Relaxed structures from a DFT study of interstitial O in Al2SbAs (P-4m2)

They can include metastable forms and reference structures, such as a clean host or a free molecule. Learned potentials proposed many of the starting structures, and made any amorphous part.

A periodic cell (Al24As12OSb12, charge -2), relaxed in r2SCAN+rVV10:
49
Lattice="-4.1789 -8.3578 -5.9181 4.1789 -8.3578 5.9181 -8.3578 4.1789 5.9181" pbc="T T T"
Al -4.168 -6.685 -4.07
O -4.157 -8.367 -2.969
As -6.345 -6.198 -2.959
Al -5.825 -8.372 -1.86
Al -2.505 -8.356 -1.86
Al -2.024 -12.586 -1.575
Al -6.269 -4.168 -1.567
Al -2.012 -4.112 -1.54
Sb -8.149 -8.364 -0.148
Sb -0.213 -8.35 -0.11
Sb -4.174 -12.511 -0.013
Sb -8.369 -4.181 0.031
Sb -4.165 -4.198 0.017
Sb -0.01 -12.73 0.123
Sb 0.033 -3.976 0.119
Sb -4.171 -8.348 0.182
Al -0.031 -10.463 1.477
Al -8.315 -6.353 1.543
Al -0.021 -6.238 1.476
Al -8.347 -2.071 1.613
Al -4.214 -2.098 1.603
Al -4.168 -10.468 1.654
Al -4.182 -6.239 1.69
Al 0.023 -1.671 1.846
As 2.042 -10.45 2.907
As -2.15 -2.179 2.948
As -2.061 -10.458 2.978
As -6.276 -10.447 2.954
As -10.344 -6.362 2.961
As -6.285 -6.264 3.009
As -2.054 -6.262 2.971
As -6.279 -2.074 2.994
As -10.38 -1.978 2.992
Al 2.064 -8.347 4.209
Al -6.237 -12.548 4.265
Al -2.076 -8.356 4.31
Al -2.113 -4.198 4.341
Al -6.337 -8.372 4.371
Al -6.372 -4.171 4.37
Al -6.248 0.01 4.415
Sb -4.173 -8.36 5.899
Sb 0.028 -8.365 5.903
Sb -4.224 -4.178 5.924
Al -4.197 -6.271 7.512
Al -0.025 -6.259 7.484
Al -4.177 -2.027 7.45
As -6.296 -2.077 8.803
As -2.09 -6.296 8.86
Sb -4.187 -4.176 11.65

A periodic cell (Al24As12OSb12), relaxed in r2SCAN+rVV10 with forces of up to 0.15 eV/Å left:
49
Lattice="-4.1789 -8.3578 -5.9181 4.1789 -8.3578 5.9181 -8.3578 4.1789 5.9181" pbc="T T T"
Al -4.039 -6.724 -3.92
O -3.705 -8.347 -3.182
As -6.281 -6.274 -2.918
Al -2.363 -8.339 -1.876
Al -2.038 -12.706 -1.591
Al -6.278 -4.19 -1.564
Al -2.063 -4.004 -1.556
Al -6.27 -8.363 -1.541
Sb -0.175 -8.353 -0.152
Sb -4.141 -12.547 -0.027
Sb -8.389 -4.179 0.042
Sb -4.175 -4.17 0.019
Sb 0.022 -3.83 0.041
Sb -4.172 -8.341 0.054
Al -0.032 -10.529 1.497
Al -0.037 -6.178 1.485
Al -4.124 -10.452 1.56
Al -8.305 -6.306 1.612
Al -4.161 -6.263 1.622
Al -4.156 -2.078 1.607
Al -8.298 -2.036 1.591
Al 0.146 -1.606 1.975
As -6.224 -10.46 2.881
As -2.057 -10.486 2.946
As -2.051 -6.244 2.935
As -6.242 -6.281 2.987
As -6.242 -2.07 2.979
As -2.085 -2.071 2.981
As -10.263 -6.451 3.063
As -10.259 -1.871 3.052
Al 1.977 -8.364 4.112
Al -6.177 -12.549 4.198
Al -6.247 -8.416 4.296
Al -2.036 -8.357 4.261
Al -6.318 -4.177 4.332
Al -2.06 -4.166 4.302
Al -6.275 0.043 4.319
Sb -4.127 -8.365 5.848
Sb -8.314 -8.706 5.941
Sb 0.038 -8.375 5.882
Sb -4.177 -4.182 5.869
Sb -4.193 0.003 5.915
Al -4.142 -6.275 7.439
Al 0.056 -6.28 7.469
Al -4.158 -2.104 7.46
As -6.281 -6.269 8.734
As -6.303 -2.107 8.733
As -2.045 -6.29 8.798
Sb -4.217 -4.158 11.501

A periodic cell (Al24As12OSb12, atomic moments summing to 1 μB), relaxed in r2SCAN+rVV10 with forces of up to 0.29 eV/Å left:
49
Lattice="-4.1789 -8.3578 -5.9181 4.1789 -8.3578 5.9181 -8.3578 4.1789 5.9181" pbc="T T T"
Al -4.04 -6.733 -4.018
O -3.718 -8.352 -3.237
As -6.258 -6.275 -2.934
Al -2.386 -8.347 -1.946
Al -2.03 -12.688 -1.557
Al -6.241 -8.36 -1.574
Al -6.266 -4.197 -1.573
Al -2.023 -4.026 -1.551
Sb -0.14 -8.348 -0.084
Sb -8.334 -8.361 -0.009
Sb -8.38 -4.181 0.024
Sb -4.156 -4.168 0.007
Sb 0.039 -12.824 0.079
Sb -4.132 -8.339 0.068
Al -0.062 -10.549 1.5
Al -0.045 -6.16 1.5
Al -4.146 -10.458 1.588
Al -8.298 -6.302 1.592
Al -4.147 -6.243 1.628
Al -4.135 -2.078 1.596
Al -8.284 -2.045 1.571
Al 0.15 -1.615 1.899
As -6.249 -10.45 2.904
As -2.072 -10.476 2.963
As -6.242 -6.286 2.974
As -2.055 -6.24 2.955
As -6.225 -2.062 2.963
As -2.064 -2.073 2.973
As -10.243 -1.889 3.035
As -10.251 -6.45 3.054
Al 1.99 -8.368 4.134
Al -6.203 -12.553 4.213
Al -6.282 -8.4 4.323
Al -2.048 -8.355 4.28
Al -6.334 -4.173 4.278
Al -2.083 -4.156 4.308
Al -6.267 0.033 4.321
Sb -4.143 -8.358 5.852
Sb 0.034 -8.37 5.885
Sb -4.214 -4.181 5.884
Sb 0.015 -4.186 5.907
Sb -8.304 0.295 5.993
Al -4.167 -6.28 7.455
Al 0.049 -6.285 7.481
Al -4.177 -2.099 7.477
As -6.305 -6.265 8.749
As -2.054 -6.293 8.805
As -6.311 -2.103 8.764
Sb -4.224 -4.175 11.511

A periodic cell (Al24As12OSb12, charge +2), relaxed in r2SCAN+rVV10 with forces of up to 0.12 eV/Å left:
49
Lattice="-4.1789 -8.3578 -5.9181 4.1789 -8.3578 5.9181 -8.3578 4.1789 5.9181" pbc="T T T"
Al -4.149 -6.711 -3.985
O -4.143 -8.357 -2.973
As -6.329 -6.169 -2.96
Al -5.813 -8.35 -1.935
Al -2.526 -8.357 -1.909
Al -2.136 -12.631 -1.618
Al -2.023 -4.095 -1.58
Al -6.247 -4.172 -1.527
Sb -0.048 -12.816 -0.007
Sb -8.022 -8.356 -0.036
Sb -0.32 -8.364 -0.016
Sb -4.119 -4.188 0.019
Sb -8.347 -4.177 0.05
Sb -4.189 -8.336 0.29
Al -0.093 -10.588 1.579
Al -8.275 -6.297 1.588
Al -0.095 -6.134 1.557
Al -8.307 -2.055 1.597
Al -4.2 -2.09 1.58
Al -4.171 -10.54 1.689
Al -4.197 -6.156 1.747
Al 0.027 -1.645 1.924
As -6.276 -10.475 2.958
As -2.086 -10.473 3.022
As -10.331 -6.378 2.963
As -2.086 -6.237 3.018
As -2.158 -2.17 2.961
As -6.256 -2.072 3.002
As -10.332 -1.983 2.991
As -6.304 -6.26 3.059
Al 1.976 -8.359 4.145
Al -6.151 -12.569 4.245
Al -6.283 -8.414 4.343
Al -2.069 -8.351 4.324
Al -6.45 -4.154 4.346
Al -6.084 0.048 4.293
Al -2.192 -4.179 4.374
Sb -4.168 -8.364 5.892
Sb 0.029 -8.363 5.897
Sb -4.32 -4.188 5.946
Sb -0.046 -4.152 5.889
Sb -8.222 0.277 5.906
Al 0.01 -6.251 7.444
Al -4.189 -6.295 7.495
Al -4.163 -2.08 7.482
As -6.327 -2.078 8.746
As -6.316 -6.292 8.781
As -2.048 -6.277 8.809
Sb -4.198 -4.183 11.533

A periodic cell (Al24As12OSb12, charge -1, atomic moments summing to 0.5 μB), relaxed in r2SCAN+rVV10:
49
Lattice="-4.1789 -8.3578 -5.9181 4.1789 -8.3578 5.9181 -8.3578 4.1789 5.9181" pbc="T T T"
Al -4.036 -6.737 -4.002
O -3.717 -8.349 -3.204
As -6.272 -6.28 -2.936
Al -2.373 -8.34 -1.899
Al -2.008 -12.681 -1.575
Al -6.271 -8.362 -1.555
Al -6.269 -4.194 -1.582
Al -2.028 -4.028 -1.553
Sb -0.175 -8.351 -0.137
Sb -4.143 -12.544 -0.025
Sb -4.176 -8.338 0.047
Sb -8.374 -4.179 0.032
Sb -4.165 -4.171 0.007
Sb 0.039 -12.82 0.08
Sb 0.024 -3.886 0.088
Al -0.026 -10.507 1.469
Al -0.025 -6.201 1.463
Al -4.134 -10.445 1.567
Al -8.305 -6.303 1.609
Al -4.16 -6.26 1.62
Al -4.153 -2.081 1.604
Al -8.301 -2.043 1.593
Al 0.149 -1.6 1.907
As -6.229 -10.452 2.9
As -2.055 -10.478 2.942
As -2.045 -6.248 2.932
As -10.273 -6.444 3.046
As -6.238 -6.278 2.989
As -6.237 -2.074 2.977
As -2.075 -2.069 2.968
As -10.275 -1.883 3.033
Al 2.013 -8.367 4.131
Al -6.198 -12.55 4.215
Al -6.28 -8.399 4.327
Al -2.043 -8.357 4.265
Al -6.325 -4.176 4.34
Al -2.061 -4.164 4.295
Al -6.3 0.027 4.339
Sb -4.131 -8.363 5.855
Sb 0.041 -8.375 5.878
Sb -4.173 -4.179 5.877
Sb -4.189 0 5.912
Al -4.153 -6.274 7.453
Al 0.048 -6.283 7.474
Al -4.165 -2.1 7.476
As -6.291 -6.269 8.75
As -2.05 -6.296 8.812
As -6.305 -2.104 8.759
Sb -4.211 -4.171 11.526

A periodic cell (Al24As12OSb12, charge +1, atomic moments summing to 0.5 μB), relaxed in r2SCAN+rVV10 with forces of up to 0.23 eV/Å left:
49
Lattice="-4.1789 -8.3578 -5.9181 4.1789 -8.3578 5.9181 -8.3578 4.1789 5.9181" pbc="T T T"
Al -4.039 -6.716 -3.932
O -3.711 -8.344 -3.208
As -6.267 -6.267 -2.918
Al -2.371 -8.342 -1.924
Al -2.059 -12.708 -1.574
Al -6.234 -8.356 -1.564
Al -6.27 -4.193 -1.554
Al -2.051 -4.005 -1.555
Sb -0.15 -8.355 -0.088
Sb -8.334 -8.358 -0.006
Sb -8.388 -4.178 0.035
Sb -4.159 -4.167 0.018
Sb -4.126 -8.341 0.086
Al -0.069 -10.586 1.522
Al -0.06 -6.132 1.513
Al -4.131 -10.469 1.584
Al -8.299 -6.302 1.595
Al -4.149 -6.24 1.635
Al -4.138 -2.075 1.598
Al -8.283 -2.034 1.57
Al 0.148 -1.615 1.975
As -6.243 -10.462 2.879
As -2.07 -10.485 2.971
As -6.249 -6.29 2.975
As -2.06 -6.235 2.958
As -6.23 -2.059 2.964
As -2.074 -2.071 2.988
As -10.242 -6.453 3.07
As -10.227 -1.879 3.056
Al 1.958 -8.372 4.107
Al -6.178 -12.554 4.194
Al -6.254 -8.422 4.292
Al -2.036 -8.354 4.276
Al -6.337 -4.174 4.272
Al -2.091 -4.158 4.314
Al -6.241 0.048 4.298
Sb -4.138 -8.36 5.841
Sb -8.317 -8.72 5.94
Sb 0.038 -8.37 5.886
Sb -4.224 -4.181 5.879
Sb 0.011 -4.187 5.901
Sb -8.302 0.363 5.945
Al -4.158 -6.283 7.439
Al 0.057 -6.281 7.473
Al -4.177 -2.102 7.466
As -6.297 -6.273 8.726
As -6.318 -2.103 8.739
As -2.048 -6.289 8.788
Sb -4.23 -4.178 11.483

A periodic cell (Al24As12OSb12, charge +1, atomic moments summing to 0.5 μB), relaxed in r2SCAN+rVV10 with forces of up to 0.17 eV/Å left:
49
Lattice="-4.1789 -8.3578 -5.9181 4.1789 -8.3578 5.9181 -8.3578 4.1789 5.9181" pbc="T T T"
As -6.239 -6.266 -3.037
As -2.138 -10.473 -2.86
As -2.094 -6.3 -2.938
Al -6.077 -8.399 -1.767
Al -6.278 -4.244 -1.572
Al -2.068 -4.19 -1.606
Al -2.149 -12.547 -1.488
Al -2.119 -8.358 -1.537
Sb -8.386 -7.827 -0.69
Sb 0 -12.509 0.027
Sb -4.163 -4.207 -0.014
Sb 0.008 -4.226 0.03
Sb -4.218 -8.371 0.075
Sb -0.039 -8.364 0.071
Sb -8.35 -4.465 0.088
O -8.333 -8.377 1.379
Al 0.04 -14.624 1.554
Al -4.184 -6.252 1.63
Al -8.393 -2.188 1.59
Al -4.178 -2.116 1.563
Al 0.038 -2.117 1.578
Al -4.205 -10.462 1.667
Al -0.034 -10.458 1.658
Al -0.025 -6.282 1.668
Al -8.336 -6.631 1.937
As -6.29 -2.178 2.9
As -2.066 -2.153 2.901
As -2.125 -10.48 3.028
As 2.087 -10.441 2.972
As -2.123 -6.262 3.025
As -6.234 -10.457 3.087
As -6.201 -6.262 3.093
As 2.047 -6.25 3.054
Al -6.504 -0.051 4.12
Al 2.098 -8.372 4.346
Al -6.25 -12.605 4.361
Al -6.218 -8.365 4.424
Al -2.109 -8.374 4.354
Al -2.133 -4.157 4.369
Al -6.289 -4.141 4.413
Sb 0.001 -8.378 5.918
Sb -8.343 4.154 5.93
Sb -4.153 -8.348 6.007
Sb -0.059 -4.167 5.981
Sb -4.204 -3.85 5.995
Al -0.015 -6.29 7.485
Al -4.235 -6.109 7.463
Al -4.178 -1.768 7.761
As -2.139 -6.25 8.8

A periodic cell (Al24As12OSb12, charge -1, atomic moments summing to 0.5 μB), relaxed in r2SCAN+rVV10 with forces of up to 0.26 eV/Å left:
49
Lattice="-4.1789 -8.3578 -5.9181 4.1789 -8.3578 5.9181 -8.3578 4.1789 5.9181" pbc="T T T"
Al -4.172 -6.701 -4.01
O -4.161 -8.363 -2.942
As -6.35 -6.196 -2.946
Al -5.838 -8.37 -1.833
Al -2.504 -8.355 -1.837
Al -2.065 -12.597 -1.595
Al -6.267 -4.167 -1.556
Al -2.051 -4.099 -1.559
Sb -8.151 -8.364 -0.141
Sb -0.209 -8.346 -0.124
Sb -4.177 -12.514 -0.011
Sb -8.367 -4.18 0.037
Sb -4.168 -4.199 0.024
Sb -0.009 -12.745 0.06
Sb 0.032 -3.965 0.062
Sb -4.171 -8.349 0.195
Al -0.041 -10.473 1.513
Al -8.312 -6.352 1.543
Al -0.037 -6.226 1.518
Al -8.34 -2.067 1.61
Al -4.215 -2.1 1.604
Al -4.158 -10.475 1.651
Al -4.182 -6.239 1.694
Al 0.015 -1.656 1.905
As -6.27 -10.453 2.941
As -2.063 -10.462 2.989
As -10.342 -6.361 2.963
As -6.287 -6.264 3.009
As -2.063 -6.259 2.987
As -2.159 -2.176 2.962
As -6.279 -2.073 2.995
As -10.373 -1.979 2.994
Al -6.201 -12.548 4.245
Al 2.026 -8.345 4.189
Al -6.299 -8.383 4.342
Al -2.069 -8.357 4.316
Al -6.357 -4.171 4.364
Al -2.114 -4.196 4.352
Al -6.215 0.023 4.384
Sb -4.167 -8.361 5.899
Sb 0.029 -8.37 5.91
Sb -4.224 -4.181 5.924
Al -4.17 -2.033 7.441
Al -4.19 -6.272 7.501
Al -0.016 -6.259 7.478
As -6.312 -6.27 8.811
As -2.085 -6.29 8.845
As -6.294 -2.075 8.786
Sb -4.188 -4.176 11.611

A periodic cell (Al24As12OSb12, charge -1, atomic moments summing to 0.5 μB), relaxed in r2SCAN+rVV10 with forces of up to 0.13 eV/Å left:
49
Lattice="-4.1789 -8.3578 -5.9181 4.1789 -8.3578 5.9181 -8.3578 4.1789 5.9181" pbc="T T T"
As -6.239 -6.276 -2.959
Al -2.156 -8.37 -1.754
Al -2.042 -12.467 -1.573
Al -6.246 -8.377 -1.63
Al -2.056 -4.27 -1.609
Al -6.287 -4.209 -1.596
Sb -4.152 -8.387 -0.032
Sb -8.397 -4.2 -0.024
Sb -4.176 -4.176 -0.032
Sb 0.031 -12.322 0.056
Sb -0.008 -4.425 0.052
Al -0.033 -14.596 1.491
Al -4.186 -6.279 1.539
Al -8.349 -2.067 1.511
Al -0.037 -2.14 1.482
Al -4.204 -10.471 1.586
Al -8.367 -6.289 1.557
Al -4.158 -2.128 1.622
Al 0.037 -9.989 1.911
Al 0.026 -6.755 1.91
As -10.473 -2.101 2.849
As -2.144 -10.53 2.946
O 0.086 -8.373 2.92
As -10.489 -6.29 2.867
As -6.259 -6.311 2.898
As -6.267 -2.111 2.918
As -6.272 -10.448 2.972
As -2.16 -6.228 2.955
As -2.061 -2.127 2.959
Al -1.782 -8.383 4.15
Al 1.694 -8.366 4.054
Al -6.199 -4.21 4.218
Al -6.357 -12.546 4.341
Al -2.092 -4.188 4.341
Al -6.302 -0.045 4.326
Al -6.239 -8.351 4.357
Sb -8.367 -4.194 5.656
Sb -4.021 -8.376 5.788
Sb 3.974 -8.361 5.777
Sb -4.192 -4.194 5.936
Sb 0.012 -4.21 5.92
Sb -4.164 -0.018 5.873
Sb 0.005 -8.363 6.072
Al -4.132 -6.353 7.457
Al -4.155 -2.078 7.506
Al 0 -6.257 7.582
As -6.151 -6.388 8.878
As -2.1 -6.285 8.907
As -6.175 -1.98 8.899

A periodic cell (Al24As12OSb12, charge -2), relaxed in r2SCAN+rVV10 with forces of up to 0.22 eV/Å left:
49
Lattice="-4.1789 -8.3578 -5.9181 4.1789 -8.3578 5.9181 -8.3578 4.1789 5.9181" pbc="T T T"
As -2.133 -10.478 -2.913
As -6.232 -6.357 -2.941
As -2.139 -6.282 -2.878
Al -2.103 -12.573 -1.595
Al -6.239 -8.409 -1.553
Al -2.183 -8.392 -1.515
Al -2.215 -4.192 -1.515
Sb -4.428 -4.221 -0.096
Sb -0.015 -8.37 0.004
Sb -0.062 -4.192 0.031
Sb -0.037 -12.546 0.065
Sb -4.22 -8.592 0.142
Sb -8.376 -4.203 0.251
Al -4.242 -6.324 1.501
Al -4.223 -2.146 1.527
Al 0.003 -14.722 1.574
Al 0.022 -10.433 1.633
Al -0.045 -6.285 1.62
Al -0.016 -2.043 1.56
Al -8.379 -6.322 1.709
Al -8.387 -2.084 1.727
Al -4.198 -10.877 1.919
As -2.166 -6.272 2.931
As -2.13 -2.096 2.919
As 2.092 -10.462 3.01
As -6.406 -10.365 2.984
As -2.008 -10.332 2.991
As -6.262 -6.295 3.014
As 2.053 -6.308 2.973
As -6.256 -2.093 3.01
O -4.185 -12.398 3.075
Al -5.799 -12.524 4.074
Al -2.578 -12.512 4.075
Al -6.274 -4.191 4.341
Al -2.124 -4.181 4.26
Al -6.3 -8.357 4.386
Al 2.137 -8.376 4.407
Al -2.063 -8.309 4.365
Al -6.308 -0.015 4.363
Sb -8.153 -12.558 5.797
Sb -0.038 -4.227 5.827
Sb -4.175 -4.201 5.938
Sb -4.205 0.015 5.934
Sb -4.184 -8.406 5.96
Sb 0.019 -8.314 5.978
Al -4.199 -6.302 7.541
Al -4.247 -2.087 7.509
Al 0.002 -6.169 7.608
As -2.125 -6.351 8.883

A periodic cell (Al24As12OSb12, charge -2), relaxed in r2SCAN+rVV10:
49
Lattice="-4.1789 -8.3578 -5.9181 4.1789 -8.3578 5.9181 -8.3578 4.1789 5.9181" pbc="T T T"
Sb -4.174 -8.35 -5.888
As -2.075 -10.371 -2.91
As -6.234 -6.232 -2.929
Al -1.614 -4.065 -1.825
Al -2.089 -12.468 -1.582
Al -2.122 -8.287 -1.562
Al -6.386 -8.312 -1.524
Al -6.191 -4.146 -1.541
Sb -3.97 -4.127 -0.112
Sb -4.189 -12.47 -0.006
Sb 0.001 -12.49 0.024
Sb -4.237 -8.306 0.022
Sb -0.028 -8.275 0.017
Sb -8.325 -4.158 0
Sb -0.012 -4.16 0.276
Al -8.402 -6.295 1.533
Al 0.018 -14.603 1.612
Al -4.231 -10.395 1.621
Al -0.087 -10.371 1.591
Al -4.2 -6.161 1.56
Al -8.35 -2.073 1.6
Al -4.189 -2.11 1.584
Al -0.023 -6.272 1.732
Al -0.028 -2.026 1.722
As -6.347 -10.372 2.937
As -6.311 -6.207 2.925
As -2.139 -10.419 2.98
As 1.921 -10.277 2.977
As -2.144 -6.246 3.013
As 2.101 -6.223 3.022
As -10.442 -2.087 2.956
As -6.265 -2.093 2.968
As -2.139 -2.047 3.038
O -8.37 0.351 3.164
Al -6.762 0.125 4.085
Al -6.247 -12.429 4.338
Al -6.294 -8.288 4.28
Al -2.122 -8.332 4.346
Al 2.053 -8.286 4.388
Al -2.187 -4.155 4.404
Al -6.247 -4.149 4.359
Sb -4.425 0.008 5.808
Sb -4.224 -8.362 5.877
Sb -0.037 -8.299 5.984
Sb -4.229 -4.35 6.059
Al -4.243 -2.084 7.421
Al 0.052 -6.177 7.536
Al -4.205 -6.599 7.856
As -1.976 -6.077 8.879

A periodic cell (Al24As12OSb12, charge +2), relaxed in r2SCAN+rVV10 with forces of up to 0.18 eV/Å left:
49
Lattice="-4.1789 -8.3578 -5.9181 4.1789 -8.3578 5.9181 -8.3578 4.1789 5.9181" pbc="T T T"
As -6.205 -6.255 -3.105
As -2.101 -6.33 -2.928
As -2.18 -10.462 -2.82
Al -6.082 -8.316 -1.762
Al -6.219 -4.257 -1.642
Al -2.065 -4.195 -1.606
Al -2.163 -12.565 -1.476
Al -2.136 -8.36 -1.496
Sb -8.416 -7.681 -0.634
Sb 0.003 -12.504 0.01
Sb -8.329 -4.691 -0.044
Sb -4.166 -4.203 -0.015
Sb -4.245 -8.354 0.092
Sb -0.051 -8.352 0.092
Sb -0.017 -4.215 0.058
O -8.342 -8.337 1.379
Al 0.074 -14.633 1.507
Al -4.165 -2.099 1.547
Al -4.173 -6.238 1.635
Al 0.005 -2.095 1.594
Al -4.206 -10.458 1.657
Al -0.026 -10.462 1.651
Al -0.032 -6.276 1.688
Al -8.379 -2.207 1.677
Al -8.337 -6.677 2.148
As -6.254 -2.162 2.937
As -2.098 -2.097 2.939
As -2.124 -10.475 3.007
As -2.13 -6.244 3.04
As 2.054 -6.246 3.043
As -6.237 -10.451 3.064
As -6.165 -6.24 3.138
Al -6.553 0.001 4.134
Al -6.283 -12.626 4.288
Al -2.091 -8.377 4.334
Al 2.121 -8.38 4.317
Al -6.217 -8.383 4.424
Al -2.142 -4.135 4.371
Al -6.289 -4.124 4.462
Sb 0.02 -8.381 5.884
Sb -8.324 4.141 5.906
Sb -4.141 -8.438 5.98
Sb -0.072 -4.156 5.977
Sb -4.195 -3.871 6.01
Al 0.001 -6.295 7.444
Al -4.251 -6.167 7.44
Al -4.181 -1.751 7.746
As -2.14 -6.269 8.739
As -6.266 -6.284 8.879

A periodic cell (Al24As12OSb12, charge -1, atomic moments summing to 0.5 μB), relaxed in r2SCAN+rVV10 with forces of up to 0.11 eV/Å left:
49
Lattice="-4.1789 -8.3578 -5.9181 4.1789 -8.3578 5.9181 -8.3578 4.1789 5.9181" pbc="T T T"
As -6.275 -6.298 -2.982
As -2.176 -10.409 -2.946
Al -1.713 -12.575 -1.8
Al -6.209 -8.396 -1.68
Al -2.098 -8.376 -1.556
Al -6.31 -4.231 -1.575
Al -2.076 -4.21 -1.605
Sb -3.993 -12.569 -0.133
Sb -4.2 -8.382 0.035
Sb 0.004 -8.405 0.022
Sb -4.176 -4.208 -0.021
Sb -8.375 -4.431 0.067
Sb 0.004 -12.558 0.184
Al -4.139 -10.551 1.546
Al -8.404 -2.156 1.507
Al 0.015 -14.684 1.644
Al -4.168 -6.27 1.61
Al -0.042 -6.309 1.606
Al -4.198 -2.12 1.582
Al -0.018 -2.113 1.557
Al -0.008 -10.448 1.687
Al -8.352 -6.766 1.928
As -6.321 -2.121 2.892
As -2.089 -2.141 2.921
As -6.161 -10.568 2.969
As -2.111 -10.47 3.005
O -8.327 -8.393 2.954
As 2.016 -6.373 2.965
As -2.106 -6.277 2.995
As -6.196 -6.183 2.998
As -10.426 -2.136 2.984
Al -6.648 -8.381 4.101
Al -6.345 -0.017 4.184
Al -6.242 -12.63 4.322
Al 2.065 -8.404 4.344
Al -2.18 -8.377 4.36
Al -2.052 -4.181 4.383
Al -6.231 -4.125 4.362
Sb -4.199 -0.027 5.682
Sb -4.381 -8.378 5.801
Sb -0.045 -8.39 5.916
Sb -8.338 -0.044 5.909
Sb -4.154 -3.978 5.987
Al -4.221 -6.248 7.428
Al 0.002 -6.246 7.441
Al -4.163 -1.643 7.849
As -2.124 -6.285 8.782
As -6.246 -6.292 8.899
Sb -4.179 -4.19 11.821

A periodic cell (Al24As12OSb12, charge -1, atomic moments summing to 0.5 μB), relaxed in r2SCAN+rVV10 with forces of up to 0.27 eV/Å left:
49
Lattice="-4.1789 -8.3578 -5.9181 4.1789 -8.3578 5.9181 -8.3578 4.1789 5.9181" pbc="T T T"
As -2.101 -6.265 -2.933
As -6.233 -6.21 -2.924
Al -1.873 -4.142 -1.655
Al -2.031 -12.489 -1.609
Al -6.328 -8.305 -1.551
Al -2.067 -8.319 -1.57
Al -6.236 -4.11 -1.547
Sb -4.056 -4.136 -0.064
Sb -4.128 -12.495 -0.028
Sb -4.184 -8.316 -0.003
Sb -12.495 -4.148 0.029
Sb -8.301 -3.883 0.091
Sb 0.033 -4.116 0.153
Al -8.358 -6.168 1.511
Al 0.021 -14.587 1.614
Al -4.157 -10.408 1.576
Al 0.035 -10.403 1.572
Al -4.144 -6.201 1.556
Al 0.054 -6.235 1.636
Al -4.102 -2.097 1.583
Al 0.033 -2.022 1.684
Al -8.267 -1.558 1.947
As -6.276 -10.408 2.892
As -2.049 -10.428 2.919
As -6.269 -6.223 2.881
As -2.051 -6.23 2.941
O -8.155 0.047 2.913
As 2.062 -10.369 2.994
As -10.384 -6.208 2.98
As -6.106 -2.171 3.005
As -2.064 -2.046 3.016
Al -6.607 0.045 4.073
Al -6.308 -8.312 4.189
Al -1.995 -8.33 4.244
Al -6.186 -12.398 4.376
Al 2.119 -8.31 4.362
Al -6.192 -4.225 4.351
Al -2.095 -4.167 4.354
Sb -4.165 -8.311 5.677
Sb -4.352 0.055 5.812
Sb -8.299 -8.327 5.913
Sb -8.317 -4.121 5.921
Sb 0.016 -8.308 5.959
Sb -4.146 -4.379 6.012
Al -4.182 -2.086 7.429
Al 0.061 -6.191 7.53
Al -4.093 -6.708 7.872
As -1.943 -6.084 8.938
As -6.212 -2.062 8.901

A periodic cell (Al24As12OSb12, charge -2), relaxed in r2SCAN+rVV10 with forces of up to 0.11 eV/Å left:
49
Lattice="-4.1789 -8.3578 -5.9181 4.1789 -8.3578 5.9181 -8.3578 4.1789 5.9181" pbc="T T T"
As -2.21 -6.446 -2.968
As -6.315 -6.274 -2.899
Al -1.585 -4.311 -1.844
Al -2.054 -12.583 -1.566
Al -6.368 -8.361 -1.513
Al -2.11 -8.417 -1.538
Al -6.233 -4.186 -1.486
Sb -3.93 -4.228 -0.167
Sb -4.156 -12.572 0.028
Sb -4.218 -8.395 0.041
Sb 0.023 -0.053 0.03
Sb -8.318 -3.989 0.13
Sb 0.011 -4.168 0.266
Al -8.357 -6.239 1.515
Al -4.142 -6.229 1.546
Al -4.063 -2.219 1.528
Al -0.077 -14.683 1.622
Al -4.178 -10.475 1.634
Al 0.022 -10.456 1.602
Al 0.037 -6.304 1.69
Al 0.05 -2.061 1.737
Al -8.336 -1.756 1.915
As -6.259 -6.299 2.907
As -6.086 -2.242 2.915
As -6.289 -10.472 2.958
As -2.066 -10.481 2.975
As -10.374 -6.303 3.027
As -2.077 -6.297 2.993
As -2.061 -2.081 3.022
O -8.334 -0.353 3.158
Al -6.734 -0.106 4.075
Al -6.251 -8.37 4.28
Al -2.078 -8.388 4.329
Al -6.234 -4.242 4.302
Al -2.076 -4.193 4.345
Al -6.193 -12.53 4.388
Al 2.117 -8.422 4.356
Sb -4.405 0.038 5.817
Sb -8.318 -8.394 5.947
Sb -4.176 -8.336 5.868
Sb -8.334 -4.166 5.932
Sb -4.17 -4.167 5.932
Sb 0.013 -8.392 5.951
Al -4.165 -6.267 7.51
Al -4.188 -2.019 7.458
Al -0.031 -6.299 7.563
As -6.255 -6.277 8.874
As -2.104 -6.229 8.91
As -6.216 -2.149 8.936

A periodic cell (Al24As12OSb12, charge -2), relaxed in r2SCAN+rVV10 with forces of up to 0.11 eV/Å left:
49
Lattice="-4.1789 -8.3578 -5.9181 4.1789 -8.3578 5.9181 -8.3578 4.1789 5.9181" pbc="T T T"
Al -4.035 -6.738 -4.091
O -3.754 -8.353 -3.212
As -6.269 -6.282 -2.965
Al -2.397 -8.343 -1.933
Al -1.979 -12.651 -1.56
Al -6.257 -8.361 -1.585
Al -6.262 -4.197 -1.607
Al -1.991 -4.057 -1.548
Sb -0.188 -8.349 -0.132
Sb -4.145 -12.533 -0.025
Sb -4.177 -8.34 0.042
Sb -8.357 -4.181 0.02
Sb -4.158 -4.177 -0.009
Sb 0.027 -12.771 0.137
Sb 0.024 -3.941 0.138
Al -0.016 -10.479 1.445
Al -0.009 -6.229 1.448
Al -4.147 -10.438 1.579
Al -8.296 -6.304 1.605
Al -4.161 -6.26 1.619
Al -8.294 -2.051 1.595
Al -4.15 -2.086 1.599
Al 0.148 -1.607 1.823
As -2.053 -10.464 2.935
As -6.235 -10.446 2.926
As -2.043 -6.255 2.929
As -10.28 -6.436 3.018
As -6.233 -6.276 2.997
As -6.229 -2.076 2.98
As -2.07 -2.074 2.951
As -10.282 -1.9 3.008
Al -6.223 -12.552 4.242
Al 2.053 -8.363 4.159
Al -2.052 -8.354 4.272
Al -2.062 -4.162 4.287
Al -6.313 -8.385 4.365
Al -6.337 -4.174 4.353
Al -6.319 0.016 4.369
Sb -4.136 -8.356 5.868
Sb 0.042 -8.375 5.875
Sb -4.171 -4.18 5.882
Sb -4.172 -0.006 5.903
Al -4.162 -6.27 7.479
Al 0.035 -6.282 7.474
Al -4.166 -2.096 7.491
As -6.298 -6.265 8.775
As -2.051 -6.3 8.828
As -6.299 -2.099 8.784
Sb -4.202 -4.165 11.557
